{"compound": "intermetallic RbHg2In4", "space_group": "No. 139", "system": "(110)-oriented surface", "method": "r²SCAN+rVV10", "surface energy γ [J m⁻²]": 0.4}
{"compound": "strontium indium phosphide (SrIn2P2)", "space_group": "No. 194", "method": "Boltzmann equation in the hybrid HSE06", "coherence fraction κ_C/κ_L at room temperature (HSE06, BTE) [%]": 1.34, "κ_L,max/κ_L,min at room temperature (HSE06, BTE)": 1.47, "smallest principal value of the HSE06 BTE lattice thermal conductivity tensor at room temperature [W/m·K]": 5.23, "average phonon linewidth-to-frequency ratio at room temperature from the Boltzmann transport equation with HSE06 [%]": 1.34, "mean phonon thermal conductivity at room temperature from Boltzmann transport with the HSE06 hybrid functional [W/m·K]": 6.88, "directionally averaged HSE06 κ_L at room temperature with 20 nm grains [W/m·K]": 2.21}